Calculated properties

Calculations on the silver gold sulfide Ag₃AuS₂ (R32) with DFT-r2SCAN yield a hole effective mass (harmonic mean over directions) of 0.886 mₑ, a VRH shear modulus G of 4.99 GPa, a polycrystalline Young's modulus (Hill) of 14.48 GPa, an elastic stiffness constant C11 of 65.78 GPa and an elastic stiffness constant C12 of 50.85 GPa.

With vdW-DF, we obtain for the ruthenium oxide RuO₄ (C2/c) (remark: doubtful) a hole effective mass (harmonic mean over directions) of 4.410 mₑ.

Calculations on CdSiO3 (P21/c) with HSEsol (remark: doubtful) yield a hole effective mass (harmonic mean over directions) of 4.254 mₑ.

Calculations on the copper zinc tin sulfide Cu₂ZnSnS₄ (I4̄) (at 8 GPa) with DFT-r2SCAN yield a hole effective mass (harmonic mean over directions) of 0.364 mₑ.

Calculations on AlBNP (C2/m) (at 15 GPa) with DFT (LDA) yield a hole effective mass (harmonic mean over directions) of 0.445 mₑ.

With DFT-PBEsol, we obtain for the barium thallium niobium oxide Ba₂TlNbO₆ (Fm3̄m) (remark: doubtful) a hole effective mass (harmonic mean over directions) of 0.651 mₑ.

Calculations on Zn₆Hg₂S₆TeSe (Imm2) (+1.6% biaxial (001) strain at constant perpendicular cell length) with DFT-r2SCAN yield a hole effective mass (harmonic mean over directions) of 0.290 mₑ, a strain energy of 4.702 meV atom⁻¹ and a mean in-plane stress σ∥ (positive = tensile) of 2.152 GPa.

With DFT (LDA), we obtain for KBeP (P63/mmc) a hole effective mass (harmonic mean over directions) of 0.407 mₑ.